DFT results

harmonic transition-state theory on optB88-vdW//rev-vdW-DF2 predicts that O$_{3}$* → O$_{2}$* + O* on Cp-precovered Rh(111) (1.3 Cp/nm²) (periodic surface cell of 1.57 square nanometres) (remark: the same calculation in rev-vdW-DF2 missed its lab check on clean surfaces' barriers; no saddle, as the path falls straight to the products; may be too fast, as any rise to the separated fragments isn't counted; a reactant or product has no intact minimum) has a common logarithm of the rate constant of the back reaction in s⁻¹ per site, at 300 °C and unit coverages of -6.4.
DFT-r2SCAN predicts that an In atom (with a share of the trapped electrons; neighbours O at 2.07, 2.10, 2.26 and 2.29 Å; nearest metal In at 2.83 Å; 1.98 Å from the defect) at an O vacancy holding one H (charge -1; as H on metal; the missing O was bonded to 2 In and 2 Zn; nearest metals In at 1.7 Å, In at 2.0 Å, Zn at 2.3 Å, Zn at 2.9 Å and Ga at 3.6 Å) in amorphous multicomponent oxide with In, Ga and Zn cations in a mole ratio of 5:1:3 (remark: not checked against measurements; a learned potential made the glass; it may ionize in a larger cell; metals trap two of the electrons, and in HSE06 such forms are almost never as stable as charge +1; without the cell's charged background, about 0.2 eV higher per unit of positive charge; with the core hole its sign may differ) has an initial-state In 1s binding energy relative to the average for indium in the defect-free film of 0.03 eV and an initial-state indium 1s core-electron binding energy minus that of the same atom without the defect of 0.36 eV.
PBEsol on r2SCAN geometries gives the recoil ejection of HfF from the surface of non-crystalline HfO$_{2}$ bearing 6.7 OH nm⁻², then with F in place of OH at 1.7 nm⁻² (HfF with 5 Hf-O bonds to the surface given a translational kick straight out along the normal, its Hf starting 3.22 Å under the highest atom, in a 1.19 nm² cell at 0 K) (remark: not checked against measurements; a learned potential made the glass) an E$_{removal}$ (neutral HfF to infinite separation, unrelaxed) of 19.44 eV.
harmonic transition-state theory on rev-vdW-DF2 predicts that the reaction Al(CH3)2Cl* → Al(CH3)Cl* + CH3* on Al/Sc-terminated Al3Sc(111) precovered with 2.5 acac per nm² (2.03 nm² cell, acac: acetylacetonate) (remark: this method missed its lab check on clean surfaces' barriers; the barrier may be too high, as the path starts above the reactants' lowest state; may be too fast, as any rise to the separated fragments isn't counted) has a log10(k$_{1}$/s⁻¹), forward step, T = 200 °C of 0.6, a log10(k$_{1}$/s⁻¹), forward step, T = 300 °C of 2.7, a log10(k$_{1}$/s⁻¹), forward step, T = 400 °C of 4.1 and a decadic logarithm of the reactive sticking coefficient at 300 °C in the absence of blocking by the layer of -4.1.